DFT results

Formula	Symmetry	System	Method	Remark	Top optical phonon [cm-1]
double perovskite strontium aluminum tantalate	Fm-3m, No. 225	uniaxial [001] strain of -1.2%	PET-OMat-S (machine-learned potential)	without LO-TO splitting	841